First-principles data

transport of a substitutional Ag atom with an accompanying vacancy on the Ru sublattice along the Σ3 (111)[1-10] symmetric tilt grain boundary of CsCl-prototype RuAl by r2SCAN (remark: not checked against measurements) → defect segregation energy with respect to bulk RuAl (negative = bound) -1.16 eV